* purple plague (space group Fm-3m), Zn_Al, rich limits from the elemental reference phases or the onset of spontaneous vacancy formation, neglecting secondary compound phases: RPBE on r2SCAN geometries (remark: not checked against measurements) defect formation energy of dissolved Zn, Au-rich chemical potentials, bulk Zn reference -0.28 eV, defect formation energy of dissolved Zn, Al-rich chemical potentials, bulk Zn reference 0.35 eV
* H2O* decomposition to OH* + H* over Rh(211) in the presence of coadsorbed ethylcyclopentadienyl (EtCp) at 1.7 nm⁻², surface cell area 1.78 nm²: rev-vdW-DF2 (remark: this method missed its lab check on clean surfaces' barriers) forward activation barrier from the adsorbed reactant 0.71 eV, Ea,rev (from separately adsorbed products) 1.18 eV
* Ba,W-codoped polar orthorhombic HfO2 (Pca2₁) with 6.25% Ba and 6.25% W on the cation sites, zero stress, one Hf28Ba2W2O64 special quasirandom structure (SQS): r2SCAN+rVV10 cell volume per cation 34.09 Å3, average polar distortion amplitude per anion, measured from the fluorite positions 0.274 angstrom
* reaction MoH2(EtCp)2* → MoH2(EtCp)* + (EtCp)* on Mo(110) precovered with 9.1 H per nm², surface cell area 1.75 nm²: harmonic transition-state theory on r2SCAN+rVV10//rev-vdW-DF2 (remark: the same calculation in rev-vdW-DF2 missed its lab check on clean surfaces' barriers; an adsorbate's ring lies on the surface, and has nearly left its metal; only an estimate, as no saddle converged; may be too fast, as any rise to the separated fragments isn't counted) log10(k1/s⁻¹), forward step, T = 200 °C 6.4, log10(k1/s⁻¹), forward step, T = 300 °C 7.5, log10(k1/s⁻¹), forward step, T = 400 °C 8.3
* the reaction NH3* + Br* → NH2* + HBr* on Si-terminated Mo5Si3(110): r2SCAN+rVV10//rev-vdW-DF2 (remark: not checked against measurements) reaction energy at infinite separation of the adsorbed species 1.27 eV
* gaseous In(OAc), name: (acetato)indium: G0W0@ωB97X-D3(BJ)//ωB97X-D3(BJ) (remark: not checked against measurements) binding energy of occupied level 14, counted from the highest, with levels of like energy grouped 32.8 eV
* intermediate in the gas-phase ligand metathesis Ti(CH3)Cl3 + Al(C2H5)3 → Ti(C2H5)(CH3)Cl2 + Al(C2H5)2Cl, on the singlet surface, new bonds made with the old ones still present: ωB97X-D3(BJ) Al-Cl internuclear distance for the bond formed in going from reactants to products 2.23 angstrom, Mayer bond order for the aluminum–chlorine bond established in the course of the reaction 0.72
* MgZnO2 (space group Pmc21), B on Mg's site, an ordered alloy, with the pure elements as reservoirs: r2SCAN with HSE06 band edges (remark: not checked against measurements) formation energy for EF in the middle of the band gap 0.70 eV, preferred defect charge q with the electron chemical potential at mid-gap 1 e
* rhombohedral BaTiO3 (space group R3m), N on O's site: r2SCAN (remark: the spin is unsure) m_loc(N), q = +4, PAW-sphere projection 0.34 μ_B, m_loc(N), q = +1, PAW-sphere projection 1.11 μ_B, m_loc(N), q = 0, PAW-sphere projection 0.54 μ_B
* Ga2O3 (amorphous), O atom (bonded to 3 Ga; 2.53 Å from the defect) at an O vacancy holding two H (charge +2; as one H on metal and a hydroxyl; the missing O was bonded to 3 Ga; nearest metals Ga at 1.8 Å, Ga at 1.8 Å, Ga at 2.3 Å, Ga at 2.9 Å and Ga at 3.3 Å): r2SCAN (remark: such values missed their lab check; a learned potential made the glass) electric quadrupole coupling constant C_Q of the O-17 nucleus 4.95 MHz, asymmetry ηQ of the quadrupole coupling tensor 0.13
* tungsten carbide (space group P-6m2), WC-type crystal, 1D strain normal to (10-10), transverse cell dimensions held constant: PBEsol true stress σ at a tensile strain of 1.2% 8.53 GPa, true stress σ at a tensile strain of 3% 20.3 GPa, true stress σ at a tensile strain of 6% 37.1 GPa, true stress σ at a tensile strain of 9% 50.9 GPa, true stress σ at a tensile strain of 12% 61.8 GPa, true stress σ at a tensile strain of 15% 69.5 GPa
* wurtzite GaN (space group P63mc), P on N's site next to a vacancy of N, net spin 1 μB at charge +2 and 0 μB at charge +1: HISS (remark: one charge is never the lowest (negative U)) mass-weighted lattice relaxation ΔQ between the +2 and +1 charge states 3.43 amu^½ Å, max. atomic displacement, +2/+1 0.25 angstrom
* a single Au adatom at an A step (with a square microfacet) of Mg(0001): RPBE (remark: the same calculation in r2SCAN+rVV10 missed its lab check on metal adatoms; the adatom is metastable, as it's lower once it enters or rearranges the surface) adsorption energy at the step foot, relative to the free atom (negative = bound) -3.569 eV
* wurtzite aluminum nitride, Si_Al-V_N complex, charge -1, spin 1/2, about Cs symmetry, nucleus: N with 4 Al at 1.88 to 2.00 Å, 2.0 Å from the atom with the most spin, mean of 2 alike: r2SCAN on HSE06 geometries ¹⁴N quadrupole coupling constant e²qQ/h 0.50 MHz, net unpaired spin inside the atomic Voronoi polyhedron 0.035 electrons
* amorphous phase of Hf2Si2O5N2, one Ar atom, at one cell's bottleneck, in a ring of 1 Hf, 5 Si, 4 N and 2 O atoms, centred 2.06 Å from the nearest atom of the undisturbed glass, closest contact Ar to O 2.43 Å: transition-state theory on r2SCAN+rVV10 (remark: not checked against measurements; a learned potential made the glass; uncertain by an order of magnitude or more; a real film may be far more permeable) log10 of that cell's dilute-gas permeability in mol/(m s Pa) at 25 °C -66.5, log10 of that cell's dilute-gas permeability in mol/(m s Pa) at 200 °C -47.3, log10 of that cell's dilute-gas permeability in mol/(m s Pa) at 400 °C -37.5, log10 of that cell's dilute-gas permeability in mol/(m s Pa) at 900 °C -27.7
* InSb (space group F-43m) doped with 9.0×10²⁰ cm⁻³ S occupying 6.25% of the Sb sublattice, periodic doping, neutral charge state, lattice vectors held at pristine r2SCAN+rVV10 values, SOC off: HSE06 on r2SCAN geometries (remark: not checked against measurements; the Fermi level is uncertain; the sampled k-points may miss some valleys) Fermi energy EF above the conduction-band minimum (CBM) 1.219 eV
* antiferrodistortive strontium titanate, Na_Sr-Na_Sr complex, charge -1, spin 1/2, about C1 symmetry, nucleus: O with 2 Ti at 1.89 to 2.08 Å and 2 Sr at 2.63 to 2.73 Å, 2.65 Å from the atom with the most spin, mean of 2 alike: HSE06 (remark: this charge is never the stable one; some of the distortion may be the host's own) oxygen-17 hyperfine interaction tensor eigenvalue closest to zero 2.51 MHz, ¹⁷O A-tensor eigenvalue of intermediate magnitude 2.80 MHz, oxygen-17 hyperfine interaction tensor eigenvalue farthest from zero -40.1 MHz, core-polarisation term of the isotropic ¹⁷O HFCC 12.4 MHz
* H-passivated Ge(001)-(2×1), reaction SiHCl3(g) + H* → SiHCl2* + HCl(g) (exchange with a surface group; the two bonds swap partners) at a surface Ge atom, 2.56 nm² surface cell: r2SCAN+rVV10 (remark: not checked against measurements) activation energy from the adsorbed state 1.73 eV, ΔE‡ measured from the infinitely separated reactants 1.42 eV, Eb,rev referenced to the adsorbed products 1.19 eV, max(Ej − Ei) over all states i and later states j of the reaction path, including the desorbed state 1.73 eV
* indium-doped α-Ga2O3, R-3c, with In substituting for 1.56% of the Ga atoms (6.5×10²⁰ /cm³), periodically doped with neutral impurities, r2SCAN cell parameters from before doping, excluding SOC: TASK on r2SCAN geometries (remark: the same calculation in HSE06 missed its lab check) calculated ΔEg on doping (host-like band edges) 0.004 eV
* anatase titanium dioxide (space group I4_1/amd), Mg_Ti-N_O complex, charge 0, spin 1/2, about Cs symmetry, nucleus: N with 1 O at 1.36 Å and 2 Ti at 1.95 to 2.02 Å, part of the defect and with the most spin: HSE06 (remark: the sign means little, as η is near 1) ¹⁴N quadrupole coupling constant e²qQ/h -4.83 MHz, asymmetry of the EFG tensor 0.96
* bare cubic TaN(100), distorted, surface Ta atom (bonded to 5 N, and to Cl of the adsorbate; 0.6 Å below the adsorbate-free surface's top heavy atom; one of 5 alike) beside intact adsorbed Si2Cl6, coverage 0.65 per nm²: RPBE ΔSCF on r2SCAN+rVV10 geometries (remark: its lab check passed, but had no case like this; the thin slab distorts; the surface is metastable, as it has a lower form; partly dissociated, with a bond stretched by over 18%; the slab is probably too thin, so it may be 0.4 eV off) XPS chemical shift of Ta 4f7/2 from the substrate component -0.07 eV
* ZrSSe(S-Zr-Se)/SnSe2 on sliding AbC AbC → AbC BcA, ZrSSe on top and its atoms listed from the bottom, atomic planes listed from the bottom, A/B/C for anions, layers strained to share one in-plane unit cell: LDA (remark: not checked against measurements) peak interlayer shear stress (AbC AbC start) 394 MPa
* bare α-Al2O3(0001), surface O atom (bonded to 3 Al, and to Co of the adsorbate; 0.1 Å below the adsorbate-free surface's top heavy atom) beside the adsorbed product of the step CCTBA → CO* + C11H10Co2O5* (CCTBA dissociates at its Co-C bond), coverage 0.73 per nm²: r2SCAN on r2SCAN+rVV10 geometries (remark: the product may have lower forms) Bader atomic charge q(O) in the electronic ground state -1.58 e, O Bader charge (core-hole state, incl. hole charge) -0.93 e
* (0001) face of low quartz (SiO2), initially adsorbate-free and closed by Si–O–Si linkages, with HF adsorbed to an areal density of 2.8 nm⁻², removal of one surface atom as SiF4(g), 1.44 nm² surface cell: RPBE//r2SCAN+rVV10 (remark: not checked against measurements; a rebuilt layer, which a real surface needn't reach; an upper bound) energy cost of removal at the easiest site found, with any ligands abstracted from the surface 5.57 eV